DFT results

SiO₂ on pseudomorphic Si₀.₅Ge₀.₅(001) with the in-plane lattice constant of Si, Si dangling bond (backed by two Si and one Ge, a centre of the Pb family) near the interface, 0.9 Å into the Si0.5Ge0.5 from interface 1, total charge 0, reaction: Si-H + H′2 → Si-H′ + HH′ by HSE06 (remark: one path at one site in one model; the products have a lower arrangement; this method missed its lab check) => final-state energy minus the summed energies of the separate neutral passivated site and gas-phase H₂ molecule 0.24 eV